Computed values

Compound	Case	Method	Remark	Result
vacant O site near the amorphous SiO₂/monolayer MoS₂ interface	at a depth of 7.5 Å in amorphous SiO₂ from interface 1, 2-fold coordinated by Si	HISS	one site in one model; a metastable level in HSE06; includes a wider rearrangement of the stack; not converged with the cell's size; the same calculation in HSE06 missed its lab check	transition level above valence band of monolayer MoS2 (+2/+1) 1.34 eV
S on O's site near the interface of amorphous Al2O3 on monolayer MoS2	6.6 Å into the amorphous Al2O3 from interface 1, at a site bonded to 3 Al	HSE06+D3(BJ)	one site in one model; includes a wider rearrangement of the stack; this method missed its lab check	transition level above valence band of monolayer MoS2 (+2/0) 0.80 eV; transition level below conduction band of monolayer MoS2 (+2/0) 1.32 eV; transition level above valence band of amorphous Al2O3 (+2/0) 1.63 eV; transition level below conduction band of amorphous Al2O3 (+2/0) 3.80 eV
vacant O site near the amorphous HfO₂/monolayer MoS₂ interface	at a depth of 3.0 Å in amorphous HfO₂ from interface 2, 4-fold coordinated by Hf	TASK	one site in one model; one charge is only metastable; a nearby site is lower; a lower state of another sort isn't counted; a lower structure may be missing; the same calculation in HSE06 missed its lab check	transition level above valence band of monolayer MoS2 (+2/+1) 2.68 eV